## monoclinic lithium molybdate(IV) (C2/m)
r2SCAN+U results
energy of formation: -2.16 eV/atom